Calculations on a C atom (in C4H11O3Ti; bonded to 2 H, O and C; one of 2 alike) of the adsorbed product of the step O-Ti(OEt)3* + H2O → O-Ti(OH)(OEt)2* + EtOH (earlier: Ti(OEt)4 monomer binds at O-H and loses OEt as EtOH) on hydroxylated anatase TiO2 (001) facet with 4.7 singly coordinated OH groups per nm² (coverage 0.78 per nm²) with r2SCAN on r2SCAN+rVV10 geometries (remark: the real surface's full reconstruction is left out; the product may have lower forms) yield a ground-state Bader charge of C of 0.58 e, a Bader atomic charge q(C) in the core-hole final state, hole charge counted of -0.53 e and a gain in QTAIM electron population of the adsorbate due to the core hole (exaggerates the charge transfer) of 0.18.

Calculations on Ta_W in a-Ta40W35Si25 (mean over sites) with PBEsol on r2SCAN geometries (remark: not checked against measurements; a learned potential made the glass; only 2 sites gave a value; sites were chosen for an easy hop of the host's atom) yield a solute–vacancy binding energy for an adjacent W vacancy (positive = attraction) of -0.03 eV, a hopping barrier to a neighbouring vacant W site of 1.20 eV and a vacancy-mechanism activation energy referenced to W self-diffusion, ΔE_m − E_b with E_b positive for attraction of -0.27 eV.

Calculations on the band of the Si-O stretch of OH bonded to Si (the lower in wavenumber of 2 such; one mode per cell) at the reacting site before the step O-H* + O-SiH3* → (O)2SiH2* + H2 (earlier: SiH3(NiPr2) binds at O-H and loses NiPr2 as HNiPr2) on a-SiO2 (4.1 OH/nm²) (1.5 nm² cell) with DFT (PBEsol) (remark: not checked against measurements; one small patch, and a learned potential made the glass) yield an I_IR per cell (E ⊥ surface) of 38 km/mol.

With r2SCAN+rVV10, we obtain for a vacuum-separated Hf0.5Zr0.5O2 (001) slab containing 4 cation planes and constructed from the antipolar orthorhombic structure (space group Pbca) (indexed on a 10.0 × 5.2 × 5.1 Å cell, Hf and Zr in alternate planes, bare) (remark: not checked against measurements; it may have no barrier to the lower form; only metastable) a γ_surf (mean of both faces) of 2.1 J/m², an E_rel (reference: bulk monoclinic P21/c) of 885.5 meV per cation, an E − E_min (E_min: lowest energy found for this film) of 105 meV per cation and an unsigned vacuum potential jump ΔV_vac between opposite faces of 0.00 eV.

Calculations on cleavage through a sheet of S on Ir sites in the (111) plane of Ir (Fm-3m) (3.91 S per nm² or 1 per 4 primitive cells of the plane, neutral cell, cut between atomic planes 2.22 Å apart) with r2SCAN meta-GGA yield a cleavage stress σ at an opening of 0.25 Å (unrelaxed) of 28.6 GPa, a cleavage stress σ at an opening of 0.45 Å (unrelaxed) of 32.8 GPa, a cleavage stress σ at an opening of 0.65 Å (unrelaxed) of 30.1 GPa, a cleavage stress σ at an opening of 0.9 Å (unrelaxed) of 23.7 GPa, a cleavage stress σ at an opening of 1.4 Å (unrelaxed) of 12.3 GPa and a cleavage stress σ at an opening of 2.2 Å (unrelaxed) of 3.74 GPa.

Calculations on the Fe_Al defect in zinc-blende AlP (neutral, 5 unpaired electrons, 1e20 defects/cm³) with HSE06 (partly with r2SCAN force constants) + T-matrix and Boltzmann transport (remark: the same calculation in r2SCAN missed its lab check; leaves out scattering by the defect's spin or reorientation) yield a mean rate of pure mass-difference scattering of phonons by defects at 1 THz of 0.042 ns⁻¹, a mean rate of pure mass-difference scattering of phonons by defects at 1.5 THz of 0.26 ns⁻¹, a mean rate of pure mass-difference scattering of phonons by defects at 2 THz of 1.1 ns⁻¹, a mean rate of pure mass-difference scattering of phonons by defects at 3 THz of 18 ns⁻¹, a mean rate of pure mass-difference scattering of phonons by defects at 4 THz of 46 ns⁻¹ and a mean rate of pure mass-difference scattering of phonons by defects at 6 THz of 25 ns⁻¹.

With r2SCAN meta-GGA, we obtain for Ti at the coincidence interface of Ir(111) with cubic (3C) SiC(111) terminated by Si (substituting on the most compressed Ir site, one solute atom per 0.77 nm², matched at 4:3 surface cells, rotated by 30°, SiC strained by 1.9% and 1.9%) (remark: not checked against measurements; an idealized interface, with no sites tried inside the SiC) an energy change on moving the solute from a substitutional site in bulk Ir to the segregation site of -0.06 eV.

Calculations on the Al_Y-V_Y associate in bixbyite O3Y2 (charge -3, on the Y site with 6 O at 2.28 Å and the Y site with 6 O at 2.25 to 2.33 Å) with r2SCAN meta-GGA (remark: such values missed their lab check) yield an initial-state O 1s core-level binding-energy shift relative to the perfect crystal (single atom 1.6 Å from the defect center, lower value of the 2 inequivalent sites at that distance) of -1.21 eV, an initial-state O 1s core-level shift (CLS, binding-energy scale) from pristine bulk for one atom in the shell 1.6 Å from the defect center, higher in value of the shell's 2 site classes of -1.15 eV, an O 1s E_B(defective) − E_B(pristine) in the initial-state picture for an atom 2.9 Å from the defect centre of -0.61 eV, an O 1s E_B(defective) − E_B(pristine) in the initial-state picture for an atom 3.0 Å from the defect centre of -1.33 eV, an O 1s E_B(defective) − E_B(pristine) in the initial-state picture for an atom 3.2 Å from the defect centre of -1.46 eV and an O 1s E_B(defective) − E_B(pristine) in the initial-state picture for an atom 3.4 Å from the defect centre of -1.23 eV.

Calculations on the reaction Al(NMe3)* + 3 F* → Al vacancy + AlF3(NMe3)(g) at a top Al atom (originally bonded to 6 F) on alpha-AlF3 (01-12), 6-fold coordinated site (1.92 nm² cell) with RPBE//r2SCAN+rVV10 (remark: not checked against measurements; a state may be metastable) yield a desorption energy of the volatile etch product of 2.17 eV.

Calculations on an O atom (bonded to 3 In and 1 Ga; 3.23 Å from the defect) at an O vacancy holding one H (charge +1; as H on metal; the missing O was bonded to 2 In and 2 Ga; nearest metals Ga at 1.6 Å, In at 2.2 Å, In at 2.3 Å, Ga at 2.6 Å and Ga at 3.6 Å) in amorphous ternary oxide containing indium and gallium in a mole ratio of 1 to 1 with r2SCAN meta-GGA (remark: such values missed their lab check; a learned potential made the glass) yield a nuclear quadrupole coupling constant C_Q of ¹⁷O of -2.60 MHz and an EFG asymmetry parameter η of 0.75.

Calculations on the Ir_Al defect in Al3Nb (I4/mmm) (the lowest of the inequivalent sites, rich limits set by the pure elements or spontaneous vacancies, ignoring other compounds) with RPBE on r2SCAN geometries (remark: not checked against measurements) yield a heat of solution of bulk iridium at the Nb-rich limit of -0.50 eV and a heat of solution of bulk iridium at the Al-rich limit of 0.05 eV.

Calculations on the F_O-Ti_Zr associate in monoclinic O2Zr (P21/c) (charge 0, spin 1/2, on the O site with 3 Zr at a mean 2.09 Å, about C1 symmetry, nucleus: O with 2 Zr at 2.05 to 2.06 Å and 1 Ti at 2.08 Å, 2.08 Å from the atom with the most spin) with HSE06 hybrid DFT yield a smallest-magnitude principal value of the ¹⁷O hyperfine tensor of 0.61 MHz, a ¹⁷O A-tensor eigenvalue of intermediate magnitude of 2.87 MHz, a principal component of A(¹⁷O) with the largest absolute value of 3.22 MHz and a core-polarization contribution to the ¹⁷O isotropic hyperfine coupling constant of -1.04 MHz.

Calculations on the C_La defect in hexagonal La2O3 (net spin 1 μB at charge -4 and 0 μB at charge -5) with HSE06 hybrid DFT (remark: the same atoms are lower as another defect; an unsure charge correction) yield an ε(-5/-4) − E_v of 4.36 eV and an E_c − ε(-5/-4) of 0.88 eV.

With PBEsol on HSE06 geometries, we obtain for the Sr_Ga defect in GaN (charge 0, spin 1/2, about Cs symmetry, nucleus: Ga with 4 N at 1.93 to 1.95 Å, 3.29 Å from the atom with the most spin) (remark: the isotropic part lacks core polarization) an isotropic hyperfine parameter a(⁶⁹Ga) of -9.23 MHz and an axial hyperfine coupling constant b of ⁶⁹Ga (with A∥ = a + 2b) of 0.41 MHz.

Calculations on an O atom (bonded to 2 In and 1 Zn; 3.41 Å from the defect) at interstitial H (charge -1; as H on metal; nearest metals In at 1.8 Å, In at 2.6 Å, In at 2.9 Å, In at 3.0 Å and In at 3.1 Å) in amorphous phase of In-Ga-Zn-O with 10:1:1 cation stoichiometry with r2SCAN meta-GGA (remark: such values missed their lab check; a learned potential made the glass; the structure isn't a minimum in HSE06; usually not the lowest form at this charge) yield a nuclear quadrupole coupling constant C_Q of ¹⁷O of -3.14 MHz and an EFG asymmetry parameter η of 0.88.

Calculations on Be_i in amorphous Hf41Si11N48 (relaxed from the largest voids, mean over sites) with PBEsol on r2SCAN geometries (remark: the same calculation in r2SCAN missed its lab check; a learned potential made the glass; single hops understate the barrier to diffusion) yield a lowest single-hop migration barrier of 0.66 eV and an E_sol at the saddle point of the easiest hop, referenced to bulk Be of 0.87 eV.

Calculations on interstitial H near the interface of amorphous HfO2 on amorphous Al2O3 (1.9 Å into the amorphous Al2O3 from interface 1, bonded to 1 O at charge +1, bonded to 2 Al at charge -1) with HSE06 hybrid DFT (remark: one site in one model; a metastable level; the H stays a proton, with its electrons on the stack's own atoms; not converged with the cell's size; this method missed its lab check; includes rebonding) yield a vertical defect level above the valence band edge of amorphous HfO2, charge state 0 to -1 of 5.56 eV, a relaxation energy after the vertical transition from charge 0 to -1 of 3.15 eV, a vertical defect level above the valence band edge of amorphous HfO2, charge state -1 to 0 of 0.07 eV, a relaxation energy after the vertical transition from charge -1 to 0 of 2.34 eV and a mass-weighted displacement ΔQ between charge states 0 and -1 of 11.0 amu^½ Å.

Calculations on the gas-phase protolysis TiCpCl3 + HI → TiCl3I + CpH with transition-state theory with Eckart tunneling on ωB97M-V//ωB97X-D3(BJ) (remark: this method missed its lab check on rates) yield a log10 of the per-collision reaction probability at 100 °C in the high-pressure limit of -28.7, a log10 of the per-collision reaction probability at 200 °C in the high-pressure limit of -23.8, a log10 of the per-collision reaction probability at 300 °C in the high-pressure limit of -20.6 and a log10 of the per-collision reaction probability at 400 °C in the high-pressure limit of -18.3.

With PBEsol on HSE06 geometries, we obtain for the Be_Al-Zn_Al associate in AlN (charge +1, spin 3/2, about Cs symmetry, nucleus: N with 3 Al at 1.89 Å, with the most spin) (remark: a lower, rearranged state exists; a state with opposed spins is lower; the ground state is unsure; not a gapped ground state in this method) an isotropic hyperfine parameter A_iso of ¹⁴N of 5.63 MHz, a ¹⁴N anisotropic hyperfine constant b (A∥ = a + 2b) of 9.77 MHz, a ¹⁴N nuclear quadrupole coupling constant of 4.72 MHz and an atomic spin population (Voronoi partitioning) of 0.648 electrons.

Calculations on cadmium-doped InAlP2 (P-4m2) containing 6.8×10²⁰ cm⁻³ of substitutional Cd_Al (6.25% of that sublattice) (ordered alloy, periodic array of neutral dopants, at the undoped r2SCAN lattice, no spin-orbit coupling) with LAK on r2SCAN geometries (remark: the same calculation in HSE06 missed its lab check) yield a hole optical effective mass along c from the rigid bands of the pristine host at equal carrier density of 0.775 mₑ and an optical effective mass in the plane normal to c of the pure host with the Fermi level rigidly shifted to give the same hole density of 0.668 mₑ.

Calculations on the etch step (*Ge)2(*GeH)GeF + HF(g) → (*Ge)2GeF2 + *GeH2 (HF breaking the Ge-Ge dimer bond) on Ge(100)-(2×1):H with one H per dimer atom (1.28 nm² cell) with transition-state theory on HSE06-D3(BJ)//r2SCAN+rVV10 with a ωB97M-V cluster correction (remark: r2SCAN+rVV10 missed its lab check on barriers) yield a decadic logarithm of the barrier-crossing rate constant in s⁻¹ from the adsorbed state at 25 °C of -13.5, a decadic logarithm of the barrier-crossing rate constant in s⁻¹ from the adsorbed state at 250 °C of -2.2 and a decadic logarithm of the barrier-crossing rate constant in s⁻¹ from the adsorbed state at 600 °C of 3.8.

With harmonic transition-state theory on RPBE//rev-vdW-DF2, we obtain for loss of CO from adsorbed Ru(CO)5, giving Ru(CO)4* and CO*, on Al-terminated RuAl(100) already carrying 5.0 C2H5 per nm² (1.61 nm² cell) (remark: may be too fast, as any rise to the separated fragments isn't counted) a log10 γ (reaction probability per gas-phase collision with the surface, no blocking by the layer, 300 °C) of -39.6.

Calculations on the Ir_Sb defect in rhombohedral Sb2Te3 (R-3m) (in the growth that favours it most, with chemical potentials relative to the elements of -1.13 eV for Ir and -0.33 eV for Sb) with r2SCAN+rVV10 with HSE06 band edges (remark: an unsure finite-size correction; not checked against measurements) yield an energy of formation for net charge 0 with the electron chemical potential at the VBM of 1.03 eV and an E_form (E_F at midgap) of 1.03 eV.

Calculations on a Ga atom (bonded to 5 O at 1.84 to 1.98 Å) in amorphous Ga2O3 (defect-free, quenched sample 7) with r2SCAN with semicore states (remark: such values missed their lab check; a learned potential made the glass) yield a ⁷¹Ga quadrupolar coupling constant C_Q of -18.4 MHz.